Calculated properties

the La-Cu-Zn compound La5Cu2Zn (I4/mcm, No. 140) was studied in r2SCAN, where its copper electric field gradient (V_zz) equals -3.73 ×10²¹ V/m², its EFG asymmetry (Cu) equals 0.36, its abs(C_Q) for Cu equals 19.9 MHz, its highest pure quadrupole resonance frequency of copper equals 10.1 MHz, its zinc electric field gradient (V_zz) equals 2.76 ×10²¹ V/m² and its EFG asymmetry (Zn) equals 0.00.
Mg2Rh2Ge3 (magnesium rhodium germanide) (C2/m, No. 12) was studied in r2SCAN, where its modulus of rigidity equals 51.4 GPa, its E equals 134 GPa, its Poisson ratio (ν) equals 0.31, its ρ equals 6.74 g/cm^3, its bulk modulus of elasticity equals 112 GPa and its universal anisotropy equals 0.61.
Within r²SCAN+U shifted to the HSE06 gap, Ac2TiVO6 (actinium titanium vanadium oxide) (P2_1/c, No. 14) is found to have a calculated excess of the optical onset over the energy gap of 0.30 eV, a direct absorption onset at α = 10 μm⁻¹ of 1.95 eV, a linear absorption coefficient (direct transitions, 589 nm) of 56 per μm and a maximum theoretical PV efficiency for a 0.5-micrometer-thick absorber (direct absorption only) of 18.3 %.
Sr2Au3P (strontium gold phosphide) (Pmm2, No. 25) was studied in r2SCAN, where its interband part of Im ε(ω) at a photon energy of 3 eV equals 9.6 and its interband part of Im ε(ω) at a photon energy of 5 eV equals 5.0.